Calculated properties

1. wurtzite-derived ZnSiN2: LDA directionally averaged hole effective mass (harmonic mean) 1.165 m₀
2. Sr2HfSnO6 (I4/m, tetragonal): r²SCAN (remark: doubtful) directionally averaged hole effective mass (harmonic mean) 2.059 m₀
3. Sr2HfZrO6 (Pmm2, orthorhombic), pressurized to 3 GPa: optB88-vdW (remark: doubtful: this method may have relaxed the cell to another structure than the given one) directionally averaged hole effective mass (harmonic mean) 1.239 m₀
4. MgCdZnSe3 (P3m1, trigonal): WC directionally averaged hole effective mass (harmonic mean) 0.293 m₀
5. Al2PAs (Cm): PBEsol directionally averaged hole effective mass (harmonic mean) 0.291 m₀
6. LuNbO4 (P-4m2, tetragonal), pressurized to 12 GPa: r²SCAN (remark: doubtful) directionally averaged hole effective mass (harmonic mean) 1.432 m₀
7. YTiAl2O6 (R3, rhombohedral): r²SCAN directionally averaged hole effective mass (harmonic mean) 7.023 m₀, largest local spin magnetic moment μ_spin 0.810 μB
8. Ta3VO10 (Pm, monoclinic): vdW-DF-C09 directionally averaged hole effective mass (harmonic mean) 2.920 m₀
9. CaSb2O6 (P-31m, trigonal), same cell size and shape as PbSb2O6: RPBE (remark: doubtful) directionally averaged hole effective mass (harmonic mean) 4.934 m₀
10. SrPbSn2O6 (I4mm, tetragonal): optB88-vdW (remark: doubtful) directionally averaged hole effective mass (harmonic mean) 1.313 m₀
11. W2MoTe6 (P3m1): r²SCAN+rVV10 directionally averaged hole effective mass (harmonic mean) 1.307 m₀
12. YGaO3 (I4/mcm): PBE (remark: doubtful) directionally averaged hole effective mass (harmonic mean) 0.890 m₀
13. IF3 (Cmc21, orthorhombic), [001], [010] shear strain component = +3%: revTPSS directionally averaged hole effective mass (harmonic mean) 1.463 m₀
14. CdS (P63mc, hexagonal): GLLB-SC directionally averaged hole effective mass (harmonic mean) 0.410 m₀ [observed: CdS (phase not stated): hole mass = 0.8 m_e (weighted average)]
15. InGa7Te3Se5 (P3m1, trigonal), [11-20], [0001] shear strain component = +1.12%: PBE+D3(BJ) (remark: doubtful: the gap is so narrow that the bands may be inverted) directionally averaged hole effective mass (harmonic mean) 0.108 m₀
16. InBN2 (P3m1, trigonal): PBE directionally averaged hole effective mass (harmonic mean) 0.392 m₀
17. ordered Cd0.25Zn0.75Te (P-43m, cubic): PBEsol directionally averaged hole effective mass (harmonic mean) 0.175 m₀, shear modulus (VRH average) 20.64 GPa, aggregate Young's modulus Y (VRH) 54.10 GPa, elastic modulus C11 65.44 GPa, elastic modulus C12 38.68 GPa
18. ordered MoSe1.5Te0.5 (P3m1, trigonal), under uniaxial strain of +0.5% in the [11-20] direction: PBE+D3(BJ) directionally averaged hole effective mass (harmonic mean) 1.133 m₀, strain energy per atom 0.223 meV per atom, uniaxial stress σ (positive in tension) 0.794 GPa
19. Ge2SeTe (Pmn21), +2.25% shear strain between [001] and [010]: r²SCAN directionally averaged hole effective mass (harmonic mean) 0.205 m₀
20. LaYSc2O6 (P-3m1), +2% biaxial strain in the (10-10) plane: PBE directionally averaged hole effective mass (harmonic mean) 1.632 m₀, strain energy per atom 6.974 meV per atom, mean biaxial stress (tension positive) 3.974 GPa
21. LaScSi2O7 (C2), at 8 GPa: PBEsol directionally averaged hole effective mass (harmonic mean) 1.380 m₀
22. SnC (P63mc, hexagonal), +1% (0001) biaxial strain: LDA directionally averaged hole effective mass (harmonic mean) 0.245 m₀
23. Mg2Zn3S5 (R3m), -1.5% biaxial strain in the (0001) plane: PBEsol directionally averaged hole effective mass (harmonic mean) 0.514 m₀, strain energy per atom 4.050 meV per atom, mean biaxial stress (tension positive) -2.027 GPa
24. InGa2BN4 (Pm, monoclinic): LAK directionally averaged hole effective mass (harmonic mean) 0.459 m₀